DFT results

Calculations on NbTaTiSi3 [I4mm] with PBEsol yield a ρ_calc of 6.852 g/cm^3, an average nearest-neighbor distance of 2.522 Å, an a of 3.596 Å, a unit cell dimension c of 15.22 Å and a mean Si-site bond distance (CN = 6) of 2.541 Å.